First-principles data

When a C atom (in C2H6In; bonded to 3 H and In; one of 2 alike) of the adsorbed product of the step O-H* + InMe3 → O-InMe2* + CH4 on hydroxylated monoclinic HfO₂(1̄11) surface (2.3 terminal OH/nm², 2.3 bridging OH/nm²) (coverage 0.76 per nm²) is calculated with r2SCAN ΔSCF on r2SCAN+rVV10 geometries (remark: its lab check passed, but had no case like this; the product may have lower forms), the C 1s binding energy (referenced to the vacuum level of the adsorbate-free surface, calibrated to one measured line) is 288.85 eV.